DFT results

Q: What does DFT-HSE06 give for Zr4GaSnC2 [P-6m2]?
A: The formation energy is -0.91 eV/atom.

Task: estimate the r2SCAN+SOC result for ordered Sn0.25Ge0.125Si0.625 [Cmm2].
Answer: formation energy 0.11 eV/atom

Task: estimate the DFT-PBEsol result for In3PAsSb [C2221].
Answer: formation energy -0.14 eV/atom

Task: estimate the RPA@r2SCAN result for Sc3VP4 [P3m1] (remark: doubtful: it includes the strain energy of another functional's geometry).
Answer: formation energy -1.30 eV/atom